Q: What does ωB97M-V//ωB97X-D3(BJ) give for the gas-phase dissociation AlMe3(CO) → AlMe2(CO) + CH3 (remark: not checked against measurements)?
A: The bond dissociation energy at 0 K is 3.10 eV.